DFT results

According to r²SCAN on r²SCAN+rVV10 geometries, a surface Hf atom (bonded to 6 O, and to F of the adsorbate; 1.4 Å below the adsorbate-free surface's top heavy atom) beside intact adsorbed hexafluoroacetylacetone (enol) on amorphous HfO2 with a surface OH density of 6.7 nm⁻² (adsorbate coverage of 0.84 per nm²) (remark: one small patch, and a learned potential made the glass; at best metastable, as a reacted form is lower; a bond of the surface opens) has a ground-state q_Bader(Hf) of 2.66 e and a Bader charge on Hf in the core-hole state, including the charge of the hole of 2.82 e.